{"compound": "hydroxylated monoclinic HfO2 (-111) facet with 2.3 terminal OH and 2.3 μ-OH groups per nm²", "system": "surface Hf atom (bonded to 6 O, and to O of the adsorbate; 1.6 Å below the adsorbate-free surface's top heavy atom) beside the adsorbed product of the step Ru(dmbd)(CO)3 → Ru(dmbd)(CO)2* + CO (dmbd = 2,3-dimethylbutadiene), coverage = 0.76/nm2", "method": "PBEsol ΔSCF on r2SCAN+rVV10 geometries", "remark": "its lab check passed, but had no case like this; the product may have lower forms; less sure for a transition metal in a compound", "binding energy offset of the hafnium 4f7/2 photoemission peak from the substrate's own peak [eV]": 0.27}